Computed values

| Crystal | Symmetry | System | Theory | Remark | Result | expt. |
|---|---|---|---|---|---|---|
| BaAu3Ge (100) surface | I4mm | 9.5 Å thick layer | DFT-r2SCAN | - | electron work function 3.63 eV | - |
| PdAu4In2 | Cmmm | substitutional Cd on the In site (Cd_{In}), 1 of 8 replaced | DFT-HSE06 | - | density of electronic states g(E) within roughly 0.4 eV on either side of the Fermi level 0.301 states/eV per atom | - |
| Cs2MgMnCl6 | I4/mmm | substitutional Br on the Cl site (Br_{Cl}), 1 of 18 replaced | r2SCAN+rVV10 | - | cell spin magnetic moment 15 Bohr magnetons; largest on-site spin moment 4.574 Bohr magnetons | - |
| Sn3Ge5Se5Te3 | Pm | neutral Sn vacancy defect (Vac_{Sn}) (next to 2 Se and 1 Te), relative to the pure elements, supercell of 32 atoms | DFT (LDA) | doubtful: it includes the strain energy of another functional's geometry | ΔEf 1.74 eV | - |
| Hf3PtSe8 | C2/m | neutral Se vacancy (site 3 of 4), 36-atom cell, from the pure elements | rVV10 | - | ΔEf 2.53 eV | - |
| SrCoSi | P4/nmm | (100) surface, 5.8 Å film | PBEsol+DMFT | - | long-time d-shell moment in the paramagnet (maximum over sites) 0.145 Bohr magnetons; largest instantaneous d-shell magnetic moment 1.361 Bohr magnetons; quasiparticle mass enhancement factor m*/mb 1.159 | - |
| Sc2InGaN4 | R3m | neutral N vacancy defect (Vac_{N}) (next to 6 Sc), relative to the pure elements, supercell of 32 atoms | DFT-r2SCAN | - | ΔEf 4.76 eV | - |
| Mg2Rh3Ge2 (10-11) surface | R-3m | 3.6 Å thick layer | DFT-r2SCAN | - | electron work function 3.77 eV | - |
| cobalt phosphoselenide (001) surface | Pbca | 16.6 Å thick layer | HSE12 | - | IP 5.52 eV | - |
| HfCo4Ga3 | P4/mmm | substitutional W on the Hf site (W_{Hf}), 1 of 4 replaced | DFT-PBEsol | doubtful: two programs disagree under PBEsol | substitution energy E_sub 1.62 eV | - |
| In5Ga2P6As | R3m | substitutional Al on the Ga site (Al_{Ga}) (next to 4 P), 1 of 6 replaced | HISS | - | computed largest energy gap near the Fermi level 1.420 eV; computed HOMO-LUMO energy gap ΔEHL 1.420 eV | - |
| Ta2WMoSe8 | P3m1 | substitutional Sb on the Ta site (Sb_{Ta}) (site 2 of 2), 1 of 6 replaced | rVV10 | - | substitution energy E_sub 3.62 eV | - |
| Mg2AuGaSe4 (100) surface | I-42m | 14.8 Å thick layer | DFT-r2SCAN | - | γ_surf 0.56 J/m² | - |
| TaPtCu4 | F-43m | - | EAM (force field) | - | GH 66.39 GPa; E_VRH 177.7 GPa; C11 256.1 GPa; C12 146.8 GPa; C44 75.65 GPa; Voigt-Reuss-Hill Poisson ratio ν_VRH 0.338 | - |
| Ca5Ir3O12 | P-62m | substitutional B on the O site (B_{O}) (5-fold site), 1 of 24 replaced | DFT-PBEsol | doubtful: the average over energy may be far from the value at the Fermi level itself, and can even change the other way | density of electronic states g(E) within roughly 0.4 eV on either side of the Fermi level 0.522 states/eV per atom | - |
| Cd2Hg2ZnS5 | Cm | - | DFT-r2SCAN | - | E_f -0.58 eV/atom | - |
| Sc4ZrZn | P4/mmm | - | vdW-DF-C09 | - | density of electronic states g(E) within roughly 0.2 eV on either side of the Fermi level 1.315 states/eV per atom | - |
| Ba6As4BiSb | P31m | - | DFT-PBEsol | - | E_f -0.99 eV/atom | - |
| Cs2TaI6 | Fm-3m | substitutional Se on the I site (Se_{I}), 1 of 24 replaced | OFR2 | - | density of electronic states g(E) within roughly 0.4 eV on either side of the Fermi level 0.674 states/eV per atom | - |
| VNbCSn | P-3m1 | substitutional Mo on the vanadium site (Mo_{V}), 1 of 8 replaced | PET-OMat-S (machine-learned potential) | - | substitution energy E_sub 0.64 eV | - |
| Sc3FeIn3Ge2 | P-62m | (10-10) surface, 6.1 Å film | DFT (LDA) | - | density of electronic states g(E) within roughly 0.2 eV on either side of the Fermi level 0.650 states/eV per atom; spin polarization near the Fermi level -30.87 %; largest on-site spin moment 2.018 Bohr magnetons | - |
| Zr3PdZn2 (110) surface | P4/mmm | 9.4 Å thick layer | DFT-r2SCAN | - | density of electronic states g(E) within roughly 0.2 eV on either side of the Fermi level 1.054 states/eV per atom | - |
| CuHg2GaS4 | I-4 | substitutional In on the Hg site (In_{Hg}) (site 1 of 2), 1 of 8 replaced | r2SCAN+rVV10 | - | substitution energy E_sub -0.24 eV | - |
| Ca4Bi6O13 | Pm | - | DFT-HSE06 | - | unit-cell edge length a 7.240 Å; unit-cell edge length b 17.54 Å; c-axis lattice parameter 5.932 Å | - |
| Tl2WCl4Br2 | C2/m | neutral Tl vacancy defect (Vac_{Tl}), relative to the pure elements, supercell of 36 atoms | r2SCAN+SOC | doubtful: it includes the strain energy of another functional's geometry | ΔEf 0.72 eV | - |
| Cu2P | - | (111)-oriented slab, thickness ≈ 12 Å, Ir substituted for the outermost Cu | DFT-PBEsol | - | density of electronic states g(E) within roughly 0.2 eV on either side of the Fermi level 0.506 states/eV per atom | - |
| rutile vanadium(IV) oxide (001) surface | P4_2/mnm | 5.6 Å thick layer | DFT (LDA) | doubtful: the result may owe much to the strain of another method's geometry | electron work function 4.92 eV | VO2 (P21/c): work function = 4.81 eV |
| BaSbAsO6 | P312 | (11-20) surface, 5.1 Å film | BEEF-vdW | doubtful: it includes the strain energy of another functional's geometry | γ_surf 0.73 J/m² | - |
| KH | Fm-3m | neutral K interstitial, 32-atom cell | DFT-PBEsol | doubtful | cell spin magnetic moment 0.333 Bohr magnetons; largest on-site spin moment 0.003 Bohr magnetons | - |
| MoAlSb | - | (100) film, about 9 Å thick, with Ga for the outermost Al | DFT-r2SCAN | - | density of electronic states g(E) within roughly 0.2 eV on either side of the Fermi level 0.695 states/eV per atom | - |
| RuCoCuAl | F-43m | - | PBEsol+DMFT | - | long-time d-shell moment in the paramagnet (maximum over sites) 0.627 Bohr magnetons; largest instantaneous d-shell magnetic moment 1.514 Bohr magnetons; quasiparticle mass enhancement factor m*/mb 1.660 | - |
| Mg2Au3Cu (010) surface | Cmmm | 13.4 Å thick layer | WC | - | computed bandgap 0.00 eV | - |